- adsorbed CH₃NHCCH on θ-CuAl₂(101) with mixed Al/Cu termination: detailed balance with unit sticking on optB88-vdW//rev-vdW-DF2 (remark: the same calculation in rev-vdW-DF2 missed its lab check on binding energies) log10(k_d/s⁻¹) for desorption at 200 °C -9.1, log10(k_d/s⁻¹) for desorption at 300 °C -4.3, log10(k_d/s⁻¹) for desorption at 400 °C -1.0
- Ni(Me-amd)2 adsorbed on Ni/Si-terminated NiSi(010) (axes b < a < c), Me-amd: N,N'-dimethylacetamidinate: detailed balance with unit sticking on rev-vdW-DF2 (remark: this method missed its lab check on binding energies; the surface itself rearranges; some starts fell apart, so it may be short-lived) log10(k_d/s⁻¹) for desorption at 200 °C -30.0, log10(k_d/s⁻¹) for desorption at 300 °C -21.0, log10(k_d/s⁻¹) for desorption at 400 °C -14.7
- Al(dmap)Cl2 adsorbed on Al-terminated Ni2Al3(10-11), dmap: 1-dimethylamino-2-propoxide: detailed balance with unit sticking on optB88-vdW//rev-vdW-DF2 (remark: the same calculation in rev-vdW-DF2 missed its lab check on binding energies) log10(k_d/s⁻¹) for desorption at 200 °C -4.6, log10(k_d/s⁻¹) for desorption at 300 °C -0.7, log10(k_d/s⁻¹) for desorption at 400 °C 2.0
- Al(C2H5)2(MeCp) adsorbed on Al-terminated D023-ZrAl3(110): detailed balance with unit sticking on r²SCAN+rVV10//rev-vdW-DF2 (remark: the same calculation in rev-vdW-DF2 missed its lab check on binding energies; some starts fell apart, so it may be short-lived) log10(k_d/s⁻¹) for desorption at 200 °C 5.7, log10(k_d/s⁻¹) for desorption at 300 °C 7.9, log10(k_d/s⁻¹) for desorption at 400 °C 9.4
- CO2 adsorbed on Al-terminated NiAl(100): detailed balance with unit sticking on rev-vdW-DF2 (remark: this method missed its lab check on binding energies) log10(k_d/s⁻¹) for desorption at 200 °C -5.8, log10(k_d/s⁻¹) for desorption at 300 °C -1.9, log10(k_d/s⁻¹) for desorption at 400 °C 0.8
- Al(N(CH3)2)I2 adsorbed on Al/Cu-terminated η2-CuAl(001) (axes b < c < a): detailed balance with unit sticking on rev-vdW-DF2 (remark: this method missed its lab check on binding energies) log10(k_d/s⁻¹) for desorption at 200 °C -10.2, log10(k_d/s⁻¹) for desorption at 300 °C -5.2, log10(k_d/s⁻¹) for desorption at 400 °C -1.7
- Ru(acac)2(CO)2 adsorbed on Ru(10-11), acac: acetylacetonate: detailed balance with unit sticking on rev-vdW-DF2 (remark: this method missed its lab check on binding energies) log10(k_d/s⁻¹) for desorption at 200 °C -27.9, log10(k_d/s⁻¹) for desorption at 300 °C -19.1, log10(k_d/s⁻¹) for desorption at 400 °C -13.0
- Al(N(CH3)2)2(CH3) adsorbed on Al-terminated Al3Ti(110): detailed balance with unit sticking on rev-vdW-DF2 (remark: this method missed its lab check on binding energies) log10(k_d/s⁻¹) for desorption at 300 °C -2.0, log10(k_d/s⁻¹) for desorption at 400 °C 1.2
- SiBr2 adsorbed on Mo/Si-terminated tetragonal MoSi2(110): detailed balance with unit sticking on rev-vdW-DF2 (remark: this method missed its lab check on binding energies; some starts fell apart, so it may be short-lived) log10(k_d/s⁻¹) for desorption at 200 °C -14.6, log10(k_d/s⁻¹) for desorption at 300 °C -9.1, log10(k_d/s⁻¹) for desorption at 400 °C -5.3
- CH₃CH₂CH₂CH₃ on the (100) surface of rhodium: detailed balance with unit sticking on rev-vdW-DF2 (remark: this method missed its lab check on binding energies) log10(k_d/s⁻¹) for desorption at 200 °C 9.8, log10(k_d/s⁻¹) for desorption at 300 °C 10.7, log10(k_d/s⁻¹) for desorption at 400 °C 11.4
- Hacac adsorbed on Co/Si-terminated CoSi2(110), Hacac: acetylacetone (enol): detailed balance with unit sticking on r²SCAN+rVV10//rev-vdW-DF2 (remark: the same calculation in rev-vdW-DF2 missed its lab check on binding energies) log10(k_d/s⁻¹) for desorption at 200 °C 0.1, log10(k_d/s⁻¹) for desorption at 300 °C 3.7, log10(k_d/s⁻¹) for desorption at 400 °C 6.1
- Al(N(CH₃)₂)2F adsorbed on the Al/Ru-terminated RuAl(110) surface: detailed balance with unit sticking on optB88-vdW//rev-vdW-DF2 (remark: the same calculation in rev-vdW-DF2 missed its lab check on binding energies) log10(k_d/s⁻¹) for desorption at 200 °C -10.5, log10(k_d/s⁻¹) for desorption at 300 °C -5.3, log10(k_d/s⁻¹) for desorption at 400 °C -1.6